DFT results

Task: estimate the DFT (LDA) result for LiFeNbO₄ in Imma, #74 (+2.4% uniaxial strain along [100]).
Answer: cell volume per atom 10.8 Å³/atom